Computed values

| Crystal | Symmetry | Case | Method | Remark | Result |
|---|---|---|---|---|---|
| trigonal FeS | P321 | - | r²SCAN | - | ΔE vs. competing phases 59 meV/atom |
| orthorhombic Ni2VTiSi2 | Pmn2_1 | - | r²SCAN | - | maximum atomic magnetic moment μ_max 0.89 Bohr magnetons; magnetic polarization J 0.15 T; magnitude of the spin polarization at the Fermi level 58 %; E(lowest non-FM order) − E(FM) 4 meV per magnetic atom |
| orthorhombic Zn3H2Cl4 | Fdd2 | - | r²SCAN | - | maximum longitudinal piezoelectric constant e33 0.03 C/m2; dh 0.4 pC/N; maximum thickness-extensional electromechanical coupling k_t² 0.1 %; lowest eigenvalue of the piezoelectric strain tensor d_3jk (field along polar axis 3) -1.8 pC/N; largest squared coupling factor of the thickness-shear mode 0.4 %; maximum e31,f 0.06 C/m2 |
| monoclinic GaOHF2 | C2/c | - | r²SCAN+rVV10 | - | net magnetization 0.00 μ_B/atom |
| NaEuGaF6 | P3 | - | r²SCAN+rVV10 | the magnetic order is undecided | net magnetization 0.78 μ_B/atom |
| Li2MgSnS4 | Pna21 | - | r²SCAN | - | cell volume per atom 22.3 Å³ per atom |
| cubic SnLuLi | F-43m | NSP calculation | r²SCAN | - | computed E_gap 0.00 eV |
| Mg3Ag4Zn | I4/mmm | - | r²SCAN | - | shear modulus G 28 GPa; Young's modulus 76 GPa |
| CaEuSc2O5 | Cmcm | - | r²SCAN | - | crystallographic density Dx 5.21 g/cm³; ΔE vs. competing phases 37 meV/atom; crystal binding energy relative to isolated atoms 6.47 eV per atom; density of states at the Fermi level 0.09 per eV per atom |
| hexagonal Fe3TlTe3 | P6_3/m | - | PBE | - | maximum atomic magnetic moment μ_max 2.16 Bohr magnetons; magnetic polarization J 0.43 T; magnitude of the spin polarization at the Fermi level 77 %; E(lowest non-FM order) − E(FM) 20 meV per magnetic atom |
| orthorhombic CdLu2BaO5 | Cmcm | - | r²SCAN | - | ΔEf -3.04 eV per atom |
| monoclinic CrFe4Ra3O12 | C2 | - | PBE+U | - | cell volume per atom 17.6 Å³ per atom |